HISS gives the (010) surface plane of Au1 In1 La3 Mg2 Pt2 (Amm2) (19.7 Å film) a work function φ of 2.77 eV.